According to PBEsol, a neutral silicon-on-germanium antisite defect (site 1 of 2) in monoclinic PdCo7Si2Ge2 [Pm, no. 6] (24-atom cell, from the pure elements) has a formation energy of -0.9 eV.

At the PBEsol level, a neutral palladium-on-bismuth antisite defect in tetragonal ZrPd6Bi [P4/mmm, no. 123] (32-atom cell, from the pure elements) shows a formation energy of 0.2 eV.